Computed values

HSE06 predicts that Ta_Sn–Zn_Sn in cassiterite (SnO2) (charge 0, spin 1/2, about Cs symmetry, nucleus: Ta with 6 O at 1.86 to 2.09 Å, part of the defect, 4.92 Å from the atom with the most spin) (remark: transition-metal guests' couplings missed their lab check; the PAW potential made test molecules' isotropic parts too large; the isotropic part lacks core polarization; in a test radical the isotropic part was over 25% off the all-electron value) has a ¹⁸¹Ta principal hyperfine constant of smallest magnitude of -0.02 MHz, a ¹⁸¹Ta hyperfine matrix eigenvalue with the middle absolute value of -0.06 MHz and a tantalum-181 principal hyperfine parameter of greatest magnitude of 0.19 MHz.